Simulation summary

At the N12 level, TiNb6Ga (space group Amm2) shows a density of states within about 0.4 eV of the Fermi level of 1.077 states/eV per atom.

According to r²SCAN+SOC, a neutral Zr-on-Ti antisite (site 1 of 2) in Zr4Ti3N7 (space group P-1) (28-atom cell) has a density of states within about 0.4 eV of the Fermi level of 0.367 states/eV per atom.

According to r²SCAN+rVV10, Ni₆CoFe₃ (space group P2₁/m, No. 11) has a density of states within about 0.4 eV of the Fermi level of 0.647 states/eV per atom, a spin polarisation near the Fermi level of -58.32 % and a largest spin moment on one atom of 3.116 μB.

According to DFT-r2SCAN, triiron carbide (Fe₃C) (space group R3̄c, No. 167) has a density of states within about 0.4 eV of the Fermi level of 0.577 states/eV per atom, a spin polarisation near the Fermi level of -54.24 % and a largest spin moment on one atom of 2.341 μB.

At the DFT (LDA) level, CoUAs₂ (space group P4/nmm, No. 129) shows a density of states within about 0.4 eV of the Fermi level of 1.804 states/eV per atom, a spin polarisation near the Fermi level of 36.16 % and a largest spin moment on one atom of 0.860 μB.

At the BEEF-vdW level, Ga substituting for In in BaCu2In (space group R-3m) (1 in 8) shows a density of states within about 0.4 eV of the Fermi level of 0.546 states/eV per atom.

At the DFT-PBEsol level, the neutral V_Sb defect in Sn₃Mg₄Ba₂Sb (space group P4̄m2, No. 115) (periodic cell with 40 atoms) shows a density of states within about 0.4 eV of the Fermi level of 0.245 states/eV per atom.

At the r²SCAN+SOC level, the Se_P defect in Sc₆P₂Te₃S (space group P1̄, No. 2) (1/6 substitution) shows a density of states within about 0.4 eV of the Fermi level of 0.461 states/eV per atom.